When manganese selenogallate (MnGa2Se4) (I-42m) (-2.4% biaxial strain parallel to (001), zero out-of-plane strain) is calculated with SevenNet-0 (machine-learned potential), the strain energy is 7.935 meV atom⁻¹ and the average in-plane stress (σxx + σyy)/2 (tensile > 0) is -2.206 GPa.
We ran GGA-PBE on epsilon-trinickel nitride (-1% biaxial strain parallel to (0001)) and found that its DOS within ~0.2 eV of EF is 0.610 states/eV per atom, its strain energy is 1.710 meV atom⁻¹ and its average in-plane stress (σxx + σyy)/2 (tensile > 0) is -2.714 GPa.